Simulation summary

When WAlO<sub>4</sub> (Cmmm, no. 65) (-2% equibiaxial strain in (001)) is calculated with HSE, the near-Fermi-level density of states (DOS, window half-width ≈ 0.2 eV) is 0.059 states/eV per atom, the E(ε) − E(0) is 13.71 meV atom⁻¹ and the avg. in-plane stress (+ = tension) is -11.32 GPa.